r²SCAN gives AuCa₃ [Pnma] an ε2^inter(0.5 eV) of 83, an ε2^inter(0.75 eV) of 47, an ε2^inter(1 eV) of 26, an ε2^inter(1.25 eV) of 14, an ε2^inter(1.5 eV) of 11 and an ε2^inter(2 eV) of 6.7.
r²SCAN predicts that Pd₃Hf [R3̄m] has an ε2^inter(3 eV) of 25 and an ε2^inter(5 eV) of 9.1.